Computed values

r2SCAN gives Pt3Co4 [I4/mmm, No. 139] a lightness (L*) of 87, a redness (a*) of -1, a CIE 1976 b* coordinate of 5 and a colour coordinate C* (CIELAB) of 5.
r2SCAN predicts that Pd6La2Si3 [P-62m, No. 189] has a density of states at the Fermi level of 0.58 per eV per atom.
r2SCAN gives Ir3FeBa2O12 [R-3m, No. 166] a Fe–O nearest-neighbor distance of 1.83 Å, an Ir–O nearest-neighbor distance of 1.89 Å and a Ba–O nearest-neighbor distance of 2.86 Å.
r2SCAN predicts that Ir3MnZr4 [I4/mmm, No. 139] has a formation energy per atom of -0.7 eV/atom.